Computed values

PBEsol ΔSCF on HSE06 geometries predicts that an Al atom (bonded to 3 O at 1.75 to 1.78 Å and 1 N at 1.84 Å; bonded to the added N; 1.7 Å into the amorphous Al2O3 from the interface) at an O vacancy with 2 N in place of 2 O beside it (charge +2; 0.6 Å into the amorphous Al2O3 from the interface) in a stack of amorphous Al2O3/amorphous InGaZnO4 heterostructure (remark: atoms' shifts narrowly missed their lab check; one small model of the interface; includes a wider rearrangement of the stack; an unsure alignment; atoms move off their sites; the frozen core made Al's shifts 12% off in test molecules) has an Al 2p chemical shift from the average binding energy in the bulk-like region of the amorphous Al2O3 in the absence of the defect of -0.08 eV, an initial-state component of the Al 2p binding-energy shift, referenced to the average peak position inside the pristine a-Al2O3 of 0.13 eV and an Al 2p final-state shift, referenced to the mean peak position in the interior of the pristine amorphous Al2O3 of -0.21 eV.

LAK ΔSCF on r2SCAN geometries gives an Al atom (bonded to 1 O at 1.85 Å and 6 Ti at 2.73 to 2.85 Å; bonded to the added O; 0.3 Å into the electrode from the electrode's outer plane) at interstitial O (1.2 Å outside the electrode's outer plane) in a stack of amorphous HfO2 between Ti3AlC(001) electrodes (remark: atoms' shifts narrowly missed their lab check; one small model of the interface; includes a wider rearrangement of the stack; the stack's own moments are left out; the frozen core made Al's shifts 12% off in test molecules) a ΔBE (Al 2p, same atom, with defect minus without) of 0.63 eV.